DFT results

When a neutral Hf vacancy in HfZr2TiO8 (I-4) (48-atom cell) is calculated with LDA, the total spin moment per cell is 4 Bohr magnetons and the largest atomic spin magnetic moment is 0.446 Bohr magnetons.